Calculated properties

Q: What does r2SCAN on r2SCAN+rVV10 geometries give for a C atom (bonded to H, 2 C and Hf) of intact adsorbed HfCp(NMe2)3 on hydroxylated monoclinic HfO<sub>2</sub>(001) surface (7.6 bridging OH/nm²) (coverage 0.95 × 10¹⁴ cm⁻²) (remark: partly dissociated, with a bond stretched by over 18%; at best metastable, as a reacted form is lower)?
A: The ground-state QTAIM charge of C is -0.22 e, the Bader charge on C in the core-hole state, including the charge of the hole is -1.30 e and the Bader electrons gained by the adsorbate upon core-hole creation (overestimates the charge transfer) is 0.13.